DFT results

## amorphous In-Ga-O with In:Ga = 1:1, O atom (neighbours In at 2.22 Å (which has 5 O), In at 2.24 Å (5 O), Ga at 2.24 Å (5 O), In at 2.30 Å (5 O); 2.42 Å from the defect) at an O vacancy (charge +2; the missing O was bonded to 2 In and 1 Ga; nearest metals In at 1.9 Å, In at 2.3 Å, Ga at 2.6 Å, Ga at 3.1 Å and In at 3.2 Å)
r2SCAN meta-GGA results
remark: not checked against measurements; a learned potential made the glass; without the cell's charged background, about 0.2 eV higher per unit of positive charge; with the core hole its sign may differ
ΔE<sub>B</sub>(O 1s, initial state) with respect to the pristine-film O average: 0.51 eV
defect-induced initial-state shift in the O 1s binding energy of the same atom: 0.47 eV

## amorphous Ga-Zn oxide (Ga:Zn = 1:2), O atom (bonded to 4 Zn; 2.68 Å from the defect) at interstitial H (charge +1; as a hydroxyl; nearest metals Zn at 2.3 Å, Zn at 2.5 Å, Ga at 2.6 Å, Zn at 2.8 Å and Zn at 2.9 Å)
r2SCAN meta-GGA results
remark: not checked against measurements; a learned potential made the glass; without the cell's charged background, about 0.2 eV higher per unit of positive charge; with the core hole its sign may differ
ΔE<sub>B</sub>(O 1s, initial state) with respect to the pristine-film O average: -0.45 eV
defect-induced initial-state shift in the O 1s binding energy of the same atom: 0.25 eV

## amorphous In-Zn-O with In:Zn = 1:2, O atom (bonded to 2 In and 2 Zn; 3.45 Å from the defect) at interstitial H (charge +1; as a hydroxyl; nearest metals Zn at 2.2 Å, Zn at 2.5 Å, In at 2.6 Å, In at 2.6 Å and In at 2.8 Å)
r2SCAN meta-GGA results
remark: not checked against measurements; a learned potential made the glass; without the cell's charged background, about 0.2 eV higher per unit of positive charge; with the core hole its sign may differ
ΔE<sub>B</sub>(O 1s, initial state) with respect to the pristine-film O average: 0.33 eV
defect-induced initial-state shift in the O 1s binding energy of the same atom: 0.06 eV

## In-Ga-Zn oxide (amorphous, 1:1:2 metal atomic ratio), O atom (bonded to 1 In, 1 Ga and 2 Zn; 2.74 Å from the defect) at an O vacancy holding one H (charge -1; as H on metal; the missing O was bonded to 2 In and 2 Zn; nearest metals Zn at 1.7 Å, Zn at 2.0 Å, In at 2.1 Å, In at 2.1 Å and In at 3.1 Å)
r2SCAN meta-GGA results
remark: not checked against measurements; a learned potential made the glass; it may ionize in a larger cell; metals trap two of the electrons, and in HSE06 such forms are almost never as stable as charge +1; without the cell's charged background, about 0.2 eV higher per unit of positive charge; with the core hole its sign may differ
ΔE<sub>B</sub>(O 1s, initial state) with respect to the pristine-film O average: 0.03 eV
defect-induced initial-state shift in the O 1s binding energy of the same atom: 0.01 eV

## amorphous In-Ga oxide (In:Ga = 3:1), O atom (bonded to 2 In and 1 Ga; 2.73 Å from the defect) at two interstitial H from a split H2 (charge 0; as one H on metal and a hydroxyl; the metals nearest to either H are In at 1.9 Å, In at 2.4 Å, Ga at 2.4 Å, In at 2.5 Å and In at 2.9 Å)
r2SCAN meta-GGA results
remark: not checked against measurements; a learned potential made the glass; with the core hole its sign may differ
ΔE<sub>B</sub>(O 1s, initial state) with respect to the pristine-film O average: -0.38 eV
defect-induced initial-state shift in the O 1s binding energy of the same atom: -0.32 eV

## non-crystalline In<sub>2</sub>O<sub>3</sub>, O atom (bonded to 4 In; 2.51 Å from the defect) at interstitial H (charge -1; as H on metal; nearest metals In at 1.9 Å, In at 2.0 Å, In at 2.8 Å, In at 3.3 Å and In at 3.6 Å)
r2SCAN meta-GGA results
remark: not checked against measurements; a learned potential made the glass; usually not the lowest form at this charge; without the cell's charged background, about 0.2 eV higher per unit of positive charge; with the core hole its sign may differ
ΔE<sub>B</sub>(O 1s, initial state) with respect to the pristine-film O average: 0.09 eV
defect-induced initial-state shift in the O 1s binding energy of the same atom: -0.28 eV

## In-Ga-Zn oxide (amorphous, 1:3:2 metal atomic ratio), O atom (bonded to 1 Ga and 3 Zn; 3.06 Å from the defect) at an O vacancy holding one H (charge -1; as H on metal; the missing O was bonded to 2 Ga and 1 Zn; nearest metals Ga at 1.5 Å, Ga at 1.6 Å, Zn at 2.0 Å, Ga at 3.5 Å and Zn at 3.5 Å)
r2SCAN meta-GGA results
remark: not checked against measurements; a learned potential made the glass; metals trap two of the electrons, and in HSE06 such forms are almost never as stable as charge +1; without the cell's charged background, about 0.2 eV higher per unit of positive charge; with the core hole its sign may differ
ΔE<sub>B</sub>(O 1s, initial state) with respect to the pristine-film O average: -0.06 eV
defect-induced initial-state shift in the O 1s binding energy of the same atom: -0.07 eV

## amorphous In-Ga-Zn oxide (In:Ga:Zn = 2:1:3), O atom (bonded to 1 In and 2 Ga; 2.81 Å from the defect) at interstitial H (charge +1; as a hydroxyl; nearest metals Ga at 2.4 Å, In at 2.5 Å, Zn at 2.6 Å, Zn at 2.7 Å and In at 3.2 Å)
r2SCAN meta-GGA results
remark: not checked against measurements; a learned potential made the glass; includes a lasting rearrangement of the glass; without the cell's charged background, about 0.2 eV higher per unit of positive charge; with the core hole its sign may differ
ΔE<sub>B</sub>(O 1s, initial state) with respect to the pristine-film O average: 0.17 eV
defect-induced initial-state shift in the O 1s binding energy of the same atom: 0.08 eV

## In-Ga-Zn oxide (amorphous, 1:3:6 metal atomic ratio), O atom (bonded to 1 In, 1 Ga and 2 Zn; 2.95 Å from the defect) at an O vacancy holding two H (charge +2; as one H on metal and a hydroxyl; the missing O was bonded to 1 Ga and 3 Zn; nearest metals Ga at 1.6 Å, Zn at 2.1 Å, Zn at 2.1 Å, Zn at 2.6 Å and In at 3.4 Å)
r2SCAN meta-GGA results
remark: not checked against measurements; a learned potential made the glass; without the cell's charged background, about 0.2 eV higher per unit of positive charge; with the core hole its sign may differ
ΔE<sub>B</sub>(O 1s, initial state) with respect to the pristine-film O average: -0.11 eV
defect-induced initial-state shift in the O 1s binding energy of the same atom: -0.10 eV

## amorphous Ga-Zn oxide (Ga:Zn = 1:5), O atom (bonded to 3 Ga; 3.98 Å from the defect) at interstitial H (charge +1; as a hydroxyl; nearest metals Zn at 2.4 Å, Ga at 2.5 Å, Zn at 2.6 Å, Ga at 2.6 Å and Zn at 2.8 Å)
r2SCAN meta-GGA results
remark: not checked against measurements; a learned potential made the glass; without the cell's charged background, about 0.2 eV higher per unit of positive charge; with the core hole its sign may differ
ΔE<sub>B</sub>(O 1s, initial state) with respect to the pristine-film O average: 0.29 eV
defect-induced initial-state shift in the O 1s binding energy of the same atom: 0.00 eV

## In-Ga-Zn oxide (amorphous, 1:2:1 metal atomic ratio), O atom (bonded to 1 In, 1 Ga and 1 Zn; 3.15 Å from the defect) at an O vacancy holding one H (charge +1; as H on metal; the missing O was bonded to 1 In and 2 Ga; nearest metals Ga at 1.7 Å, In at 2.7 Å, Ga at 2.9 Å, Ga at 3.0 Å and Zn at 3.1 Å)
r2SCAN meta-GGA results
remark: not checked against measurements; a learned potential made the glass; without the cell's charged background, about 0.2 eV higher per unit of positive charge; with the core hole its sign may differ
ΔE<sub>B</sub>(O 1s, initial state) with respect to the pristine-film O average: -0.03 eV
defect-induced initial-state shift in the O 1s binding energy of the same atom: 0.08 eV

## amorphous In-Ga-Zn oxide (In:Ga:Zn = 4:1:1), O vacancy holding two H (charge 0)
r2SCAN meta-GGA results
remark: not checked against measurements; a learned potential made the glass; with the core hole its sign may differ; some sites include a lasting rearrangement of the glass
initial-state O 1s binding energy shift (averaged over O atoms within 4 Å of the defect, relative to the same atoms in the defect-free structure, mean of 7 sites): -0.01 eV
initial-state O 1s core-electron binding energy shift (ΔCEBE) from the same atoms in the defect-free host, averaged over O within 4 Å of the defect, minimum of 7 sites sampled: -0.11 eV
initial-state O 1s core-electron binding energy shift (ΔCEBE) from the same atoms in the defect-free host, averaged over O within 4 Å of the defect, maximum of 7 sites sampled: 0.05 eV
1σ scatter of initial-state O 1s core-level binding-energy shifts over 7 sites, each averaged over the O within 4 Å of the defect, with respect to the same atoms in the defect-free structure: 0.06 eV

## amorphous In-Zn-O with In:Zn = 1:3, O atom (bonded to 4 Zn; 2.70 Å from the defect) at interstitial H (charge +1; as a hydroxyl; nearest metals Zn at 2.4 Å, Zn at 2.5 Å, Zn at 2.7 Å, In at 2.8 Å and Zn at 3.0 Å)
r2SCAN meta-GGA results
remark: not checked against measurements; a learned potential made the glass; without the cell's charged background, about 0.2 eV higher per unit of positive charge; with the core hole its sign may differ
ΔE<sub>B</sub>(O 1s, initial state) with respect to the pristine-film O average: -0.18 eV
defect-induced initial-state shift in the O 1s binding energy of the same atom: 0.19 eV

## In-Ga-Zn oxide (amorphous, 2:1:2 metal atomic ratio), O atom (neighbours In at 2.09 Å (which has 4 O), In at 2.12 Å (5 O), Zn at 2.17 Å (4 O), In at 2.18 Å (5 O); 2.32 Å from the defect) at an O vacancy (charge +2; the missing O was bonded to 2 In, 1 Ga and 1 Zn; nearest metals Ga at 2.1 Å, Zn at 2.4 Å, In at 2.4 Å, In at 2.7 Å and Ga at 3.0 Å)
r2SCAN meta-GGA results
remark: not checked against measurements; a learned potential made the glass; includes a lasting rearrangement of the glass; without the cell's charged background, about 0.2 eV higher per unit of positive charge; with the core hole its sign may differ
ΔE<sub>B</sub>(O 1s, initial state) with respect to the pristine-film O average: 0.61 eV
defect-induced initial-state shift in the O 1s binding energy of the same atom: 0.50 eV

## amorphous In-Zn-O with In:Zn = 2:1, O atom (bonded to 3 In and 1 Zn; 2.56 Å from the defect) at an O vacancy with one H 2.7 Å away (charge -1; as H on metal; the missing O was bonded to 3 In and 1 Zn; the metals nearest to the vacant site are In at 1.5 Å, In at 2.1 Å, Zn at 2.2 Å, In at 2.4 Å and In at 3.7 Å)
r2SCAN meta-GGA results
remark: not checked against measurements; a learned potential made the glass; it may ionize in a larger cell; metals trap two of the electrons, and in HSE06 such forms are almost never as stable as charge +1; without the cell's charged background, about 0.2 eV higher per unit of positive charge; with the core hole its sign may differ
ΔE<sub>B</sub>(O 1s, initial state) with respect to the pristine-film O average: 0.02 eV
defect-induced initial-state shift in the O 1s binding energy of the same atom: -0.14 eV

## amorphous In-Zn-O with In:Zn = 1:5, O atom (bonded to 4 Zn; 3.46 Å from the defect) at interstitial H (charge -1; as a hydroxyl; nearest metals Zn at 2.5 Å, Zn at 2.5 Å, Zn at 2.6 Å, Zn at 2.7 Å and In at 2.9 Å)
r2SCAN meta-GGA results
remark: not checked against measurements; a learned potential made the glass; it may ionize in a larger cell; metals trap two of the electrons, and in HSE06 such forms are almost never as stable as charge +1; includes a lasting rearrangement of the glass; without the cell's charged background, about 0.2 eV higher per unit of positive charge; with the core hole its sign may differ
ΔE<sub>B</sub>(O 1s, initial state) with respect to the pristine-film O average: 0.10 eV
defect-induced initial-state shift in the O 1s binding energy of the same atom: -0.02 eV

## amorphous In-Zn-O with In:Zn = 5:1, O atom (bonded to 3 In; 3.22 Å from the defect) at an O vacancy holding two H (charge +2; as one H on metal and a hydroxyl; the missing O was bonded to 2 In and 1 Zn; nearest metals Zn at 1.8 Å, In at 2.2 Å, In at 2.5 Å, In at 3.4 Å and In at 3.4 Å)
r2SCAN meta-GGA results
remark: not checked against measurements; a learned potential made the glass; without the cell's charged background, about 0.2 eV higher per unit of positive charge; with the core hole its sign may differ
ΔE<sub>B</sub>(O 1s, initial state) with respect to the pristine-film O average: 0.07 eV
defect-induced initial-state shift in the O 1s binding energy of the same atom: 0.03 eV

## non-crystalline Ga<sub>2</sub>O<sub>3</sub>, O atom (bonded to 3 Ga; 2.79 Å from the defect) at an O vacancy (charge +2; the missing O was bonded to 3 Ga; nearest metals Ga at 1.9 Å, Ga at 2.2 Å, Ga at 2.9 Å, Ga at 3.0 Å and Ga at 3.2 Å)
r2SCAN meta-GGA results
remark: not checked against measurements; a learned potential made the glass; includes a lasting rearrangement of the glass; without the cell's charged background, about 0.2 eV higher per unit of positive charge; with the core hole its sign may differ
ΔE<sub>B</sub>(O 1s, initial state) with respect to the pristine-film O average: 0.20 eV
defect-induced initial-state shift in the O 1s binding energy of the same atom: -0.09 eV

## a-InGaZnO<sub>4</sub> model prepared by cooling at 3 K/ps, O atom (bonded to 1 Ga and 2 Zn; 2.78 Å from the defect) at an O vacancy (charge +2; the missing O was bonded to 1 Ga and 2 Zn; nearest metals Zn at 2.2 Å, Ga at 2.7 Å, Zn at 2.8 Å, Zn at 3.0 Å and Ga at 3.5 Å)
r2SCAN meta-GGA results
remark: not checked against measurements; a learned potential made the glass; includes a lasting rearrangement of the glass; without the cell's charged background, about 0.2 eV higher per unit of positive charge; with the core hole its sign may differ
ΔE<sub>B</sub>(O 1s, initial state) with respect to the pristine-film O average: -0.13 eV
defect-induced initial-state shift in the O 1s binding energy of the same atom: 0.34 eV

## In-Ga-Zn oxide (amorphous, 3:2:1 metal atomic ratio), O atom (bonded to 3 In and 1 Zn; 2.86 Å from the defect) at an O vacancy (charge 0; the missing O was bonded to 1 In, 1 Ga and 1 Zn; nearest metals In at 1.8 Å, Ga at 2.5 Å, Zn at 2.6 Å, Zn at 2.7 Å and In at 3.3 Å)
r2SCAN meta-GGA results
remark: not checked against measurements; a learned potential made the glass; it may ionize in a larger cell; with the core hole its sign may differ
ΔE<sub>B</sub>(O 1s, initial state) with respect to the pristine-film O average: -0.21 eV
defect-induced initial-state shift in the O 1s binding energy of the same atom: 0.12 eV

## amorphous In-Ga-O with In:Ga = 1:2, O atom (bonded to 1 In and 2 Ga; 2.95 Å from the defect) at an O vacancy holding one H (charge -1; as H on metal; the missing O was bonded to 3 Ga; nearest metals Ga at 2.0 Å, Ga at 2.0 Å, Ga at 2.6 Å, In at 3.2 Å and Ga at 3.3 Å)
r2SCAN meta-GGA results
remark: not checked against measurements; a learned potential made the glass; metals trap two of the electrons, and in HSE06 such forms are almost never as stable as charge +1; without the cell's charged background, about 0.2 eV higher per unit of positive charge; with the core hole its sign may differ
ΔE<sub>B</sub>(O 1s, initial state) with respect to the pristine-film O average: 0.04 eV
defect-induced initial-state shift in the O 1s binding energy of the same atom: -0.20 eV

## amorphous In-Ga oxide (In:Ga = 2:1), O atom (bonded to 2 In and 1 Ga; 3.55 Å from the defect) at an O vacancy holding one H (charge +1; as H on metal; the missing O was bonded to 2 In and 1 Ga; nearest metals Ga at 2.0 Å, In at 2.1 Å, In at 2.2 Å, In at 3.4 Å and In at 3.6 Å)
r2SCAN meta-GGA results
remark: not checked against measurements; a learned potential made the glass; includes a lasting rearrangement of the glass; without the cell's charged background, about 0.2 eV higher per unit of positive charge; with the core hole its sign may differ
ΔE<sub>B</sub>(O 1s, initial state) with respect to the pristine-film O average: -0.02 eV
defect-induced initial-state shift in the O 1s binding energy of the same atom: 0.08 eV

## In-Ga-Zn oxide (amorphous, 5:1:3 metal atomic ratio), O atom (bonded to 4 In; 3.07 Å from the defect) at an O vacancy (charge +2; the missing O was bonded to 3 In and 1 Zn; nearest metals Zn at 2.2 Å, In at 2.4 Å, In at 2.5 Å, In at 2.6 Å and In at 3.0 Å)
r2SCAN meta-GGA results
remark: not checked against measurements; a learned potential made the glass; without the cell's charged background, about 0.2 eV higher per unit of positive charge; with the core hole its sign may differ
ΔE<sub>B</sub>(O 1s, initial state) with respect to the pristine-film O average: 0.49 eV
defect-induced initial-state shift in the O 1s binding energy of the same atom: 0.22 eV

## amorphous In-Ga-O with In:Ga = 1:5, O atom (of a hydroxyl; neighbours Ga at 2.19 Å (which has 6 O), In at 2.25 Å (5 O), In at 2.31 Å (6 O); H at 0.971 Å; 0.97 Å from the defect) at interstitial H (charge +1; as a hydroxyl; nearest metals Ga at 2.5 Å, In at 2.6 Å, Ga at 2.6 Å, In at 2.6 Å and Ga at 2.7 Å)
r2SCAN meta-GGA results
remark: not checked against measurements; a learned potential made the glass; without the cell's charged background, about 0.2 eV higher per unit of positive charge; with the core hole its sign may differ
ΔE<sub>B</sub>(O 1s, initial state) with respect to the pristine-film O average: 1.03 eV
defect-induced initial-state shift in the O 1s binding energy of the same atom: 1.68 eV